Calculated properties

Na₃AlP₂ (sodium aluminum phosphide) (space group #72) by r2SCAN+rVV10 → E_f -0.64 eV/atom
chalcopyrite-type BeSiP₂, ISPIN = 1 by r2SCAN → E_f -0.45 eV/atom
La3Cu4Ga4 (space group Immm) by r2SCAN → E_f -0.48 eV/atom
MgFe₂PdO₆ (magnesium iron palladium oxide) (space group #146) by r2SCAN+U → E_f -1.62 eV/atom
Sc₄Ga₂N (scandium gallium nitride) (space group #139) by r2SCAN+rVV10 → E_f -1.03 eV/atom
Th2Al3Si (space group Pmm2) by r2SCAN → E_f -0.54 eV/atom
YNiC₂ (yttrium nickel carbide) (space group #38) by r2SCAN → E_f -0.43 eV/atom
ErTa₃O₉ (erbium tantalum oxide) (space group #11) by r2SCAN → E_f -3.32 eV/atom
LiPa₃O₈ (lithium protactinium oxide) (space group #139) by HSE06 → E_f -3.61 eV/atom
BaBi₄O₉ (barium bismuth oxide) (space group #13) by r2SCAN → E_f -1.35 eV/atom
Zr2SiN (space group P63/mmc) by r2SCAN → E_f -1.24 eV/atom
In₃Se₄ (indium selenide) (space group #166) by vdW-DF3-opt2 → E_f -0.50 eV/atom
Gd2MnAl4Si2 (space group I4/mmm) by r2SCAN → E_f -0.48 eV/atom
SiCCl3F3 (space group C2/m) by HSE06 → E_f -1.52 eV/atom
Mg₃₂Rh₃₁InSi₃₂ (magnesium rhodium indium silicide) (space group #8) by r2SCAN → E_f -0.72 eV/atom
Co₅Si₃ (cobalt silicide) (space group #193) by r2SCAN → E_f -0.31 eV/atom